Calculated properties

| formula | symmetry | theory | result |
|---|---|---|---|
| La2Pd4Zn3Ge | P-4m2 | DFT (r2SCAN) | electrons per atom (filled shells, Zn 3d) 10; band centre from the Fermi level (filled shells, Zn 3d) -7.31 eV; electrons per atom (filled shells, Ge 4s) 1.4; band centre from the Fermi level (filled shells, Ge 4s) -8.76 eV; electrons per atom (filled shells, Ge 4p) 3.1; band centre from the Fermi level (filled shells, Ge 4p) -2.88 eV |
| K5O2I | Cmcm | r2SCAN+rVV10 | electrons per atom (filled shells, K 3p) 6.0; band centre from the valence band top (filled shells, K 3p) -13.69 eV; electrons per atom (filled shells, O 2p) 5.4; band centre from the valence band top (filled shells, O 2p) -0.29 eV; electrons per atom (filled shells, I 5p) 5.6; band centre from the valence band top (filled shells, I 5p) -3.63 eV |